Calculated properties

Within GGA-PBEsol, Si3C2Ge [I-4m2] (-1.6% uniaxial strain along [110]) is found to have a V/N of 13.0 Å3/atom.

Within MEAM (force field), PtNi<sub>3</sub> [Cmmm, No. 65] (shear strain of +4.5% between the [010] and [100] directions) is found to have a strain energy E<sub>s</sub> of 7.429 meV atom⁻¹ and a shear stress σ<sub>s</sub> of 4.361 GPa.

Within PBE+D3(BJ), Ta3VSe8 [P3m1] is found to have a lattice constant a of 3.401 Å, a unit-cell parameter c of 24.54 Å, a theoretical density of 8.281 g cm⁻³ and a mean nearest-neighbour distance of 2.566 Å.

YGaN<sub>2</sub> [P4/mmm, No. 123] was studied in GGA-PBEsol (remark: doubtful), where its density of states within about 0.2 eV of the Fermi energy equals 0.144 states/eV per atom.

Within PET-MAD-S 1.6 (machine-learned potential), cubic SrTiO<sub>3</sub> [Pm-3m, No. 221] is found to have a softest optical mode frequency at q = 0 (negative if unstable) of -67.67 cm⁻¹.

Ni<sub>2</sub>HgSi [P4/mmm, No. 123] was studied in GGA-PBE, where its bulk modulus B<sub>0</sub> equals 135 GPa.

Na2Au2TeSe [P4mm] (at 0.5 GPa) was studied in GGA-PBEsol (remark: without LO-TO splitting), where its maximum zone-center phonon frequency (no LO-TO splitting) equals 175 cm⁻¹.

CaCu5-type YCu<sub>5</sub> (-0.5% equibiaxial strain in (0001)) was studied in r2SCAN meta-GGA, where its strain energy E<sub>s</sub> equals 0.671 meV atom⁻¹ and its mean in-plane stress σ<sub>∥</sub> (positive = tensile) equals -1.002 GPa.

Au2CuSn3 [P63/mcm] was studied in PET-MAD-S 1.6 (machine-learned potential), where its bulk modulus B<sub>0</sub> equals 82 GPa.

Within revTPSS, Mo<sub>3</sub>Sb<sub>2</sub> [R-3m, No. 166] (9 GPa) is found to have a calculated electronic band gap of 0.00 eV.

HfO2 [P-3m1] (+3.6% shear strain between [11-20] and [0001]) was studied in HSE06@PBE, where its calculated direct gap E<sub>g</sub>,dir equals 6.708 eV. Measurements on unstrained HfO2 (phase not stated) find a smallest direct gap of 5.9 eV.

Within MACE-MPA-0 (machine-learned potential), CaMgMn<sub>2</sub>Bi<sub>4</sub> [Pmm2, No. 25] is found to have a ΔE<sub>f</sub> of -0.07 eV atom⁻¹.

Within GGA-PBE, Sr<sub>2</sub>HfTiO<sub>6</sub> [Pmm2, No. 25] (remark: doubtful) is found to have a directionally averaged hole effective mass (harmonic mean) of 1.324 m_0.

Within GGA-PBE, CdZn<sub>3</sub>S<sub>2</sub>Se<sub>2</sub> [P3m1, No. 156] (-1.2% equibiaxial strain in (0001)) (remark: doubtful) is found to have a static relative permittivity of 10.6.

Within r2SCAN meta-GGA, CaCu5-type LaNi5 [P6/mmm] is found to have a density of states within about 0.2 eV of the Fermi energy of 0.711 states/eV per atom, a spin polarization P close to the Fermi level of -56.63 % and a highest spin moment of any atom of 0.435 Bohr magnetons.

V<sub>3</sub>InN<sub>4</sub> [Pm-3m, No. 221] was studied in WC (remark: not the ground state), where its density of states within about 0.2 eV of the Fermi energy equals 0.756 states/eV per atom, its spin polarization P close to the Fermi level equals 60.11 % and its highest spin moment of any atom equals 1.040 Bohr magnetons.

Within GGA-PBEsol, HfNb4C2N3 [R3m] is found to have a ΔE<sub>f</sub> of -1.13 eV atom⁻¹.

Within GGA-PBE, FeAg7As4 [C2/c] is found to have a ΔE<sub>f</sub> of 0.12 eV atom⁻¹.

ordered Sn<sub>0.3</sub>Si<sub>0.7</sub> [R3m, No. 160] (+1.5% equibiaxial strain in (0001)) was studied in MACE-MPA-0 (machine-learned potential), where its strain energy E<sub>s</sub> equals 4.647 meV atom⁻¹ and its mean in-plane stress σ<sub>∥</sub> (positive = tensile) equals 1.976 GPa.

Within GGA-PBEsol, Ir<sub>2</sub>Pd [I4/mmm, No. 139] is found to have a density of states within about 0.2 eV of the Fermi energy of 1.256 states/eV per atom and an average Fermi velocity of 4.145 10⁵ m/s.

Within DFT-LDA, B2 CoFe [Pm-3m, No. 221] is found to have a density of states within about 0.2 eV of the Fermi energy of 0.861 states/eV per atom, an average Fermi velocity of 3.345 10⁵ m/s, a spin polarization P close to the Fermi level of -62.46 % and a highest spin moment of any atom of 2.646 Bohr magnetons. In experiments on it, the ordered moment is 2.8 μB (for Fe, ordered alloy, approximate, neutron diffraction and magnetization).

Within PET-OMAD-S (machine-learned potential), ordered Ga<sub>0.75</sub>Al<sub>0.25</sub>N [Pmc2<sub>1</sub>, No. 26] (uniaxially strained by -1.5% along [100]) is found to have a V/N of 11.1 Å3/atom.

Zn<sub>2</sub>ScAl<sub>3</sub>O<sub>8</sub> [R-3m, No. 166] was studied in GGA-PBE (remark: doubtful: it includes the strain energy of another functional's geometry), where its ΔE<sub>f</sub> equals -2.64 eV atom⁻¹.

BiSc2InN4 [P4/mmm] (-1% biaxial strain in the (001) plane) was studied in PET-OMat-S (machine-learned potential), where its strain energy E<sub>s</sub> equals 2.733 meV atom⁻¹ and its mean in-plane stress σ<sub>∥</sub> (positive = tensile) equals -3.302 GPa.